formula & symmetry & case & theory & remark & principal ⁶⁹Ga hyperfine value (smallest in size) [MHz] & principal ⁶⁹Ga hyperfine value (middle in size) [MHz] & principal ⁶⁹Ga hyperfine value (largest in size) [MHz] \\
\hline
monoclinic Ga$_{2}$O$_{3}$ & - & Zn$_{Ga}$-Al$_{Ga}$ pair, charge 0, spin 1/2, on the Ga site with 4 O at a mean 1.84 Å and the Ga site with 6 O at a mean 2.00 Å, about C1 symmetry, nucleus: Ga with 6 O at 1.93 to 2.09 Å, 3.43 Å from the atom with the most spin & HSE06 & the isotropic part lacks core polarization & -15.0 & -16.1 & -16.3 \\
wurtzite GaN & No. 186 & Fe$_{Ga}$-As$_{N}$ pair, charge +1, spin 2, about C3v symmetry, nucleus: Ga with 3 N at 1.92 to 1.93 Å and 1 As at 2.32 Å, 3.83 Å from the atom with the most spin, mean of 3 alike & HSE06 & may be spin-contaminated; the isotropic part lacks core polarization & 7.34 & 7.53 & 9.81 \\
zinc-blende GaAs & F-43m & Ga on As's site next to Ga on As's site, charge +1, spin 1/2, about Cs symmetry, nucleus: Ga with 3 As at 2.45 to 2.54 Å and 1 Ga at 2.56 Å, 5.14 Å from the atom with the most spin & HSE06 & the ground state is unsure; the isotropic part lacks core polarization & -29.7 & -30.0 & -38.1 \\